Simulation summary

r²SCAN run on Gd,Ge-codoped polar orthorhombic (Pca2_1) ZrO2 with Gd on 6.25% and Ge on 3.12% of the cation sites and compensating vacancies on 1.56% of the O sites, stress-free, Zr29Gd2GeO63 SQS supercell, one configuration (remark: not checked against measurements; 4f levels left out) finished: calculated E_gap (counting any defect levels) = 4.10 eV
PBEsol ΔSCF on HSE06 geometries run on model 4 of the SiO2/Si(001) interface, O atom (bonded to 2 Si at 1.63 to 1.64 Å with an angle of 138°; 3.2 Å from the defect's centre; 0.1 Å into the Si from the interface) at a Si dangling bond (backed by three Si, a centre of the Pb family) (charge 0; spin moment 1 μB; 1.3 Å into the Si from the interface) in a stack (remark: atoms' shifts narrowly missed their lab check; one small model of the interface; the mean of any spin-split line; includes this model's interface dipole) finished: ΔEB(O 1s) referenced to the average line position inside the a-SiO2 layer without the defect = -1.17 eV
ωB97M-V//ωB97X-D3(BJ) run on gaseous SiCpF2⁺, rearranged, cation of: (cyclopentadienyl)difluorosilicon finished: multiplicity of the electronic ground state = 1
PBEsol on HSE06 geometries run on A-type La2O3, vacancy on the oxygen sublattice, charge -1, spin 1/2, on the O site with 6 La at a mean 2.73 Å, about C3v symmetry, nucleus: La with 6 O at 2.34 to 2.73 Å, 6.13 Å from the atom with the most spin, mean of 3 alike (remark: this charge is never the stable one; the defect's images may have set the spin's place) finished: atomic spin population (Voronoi partitioning) = -0.002 electrons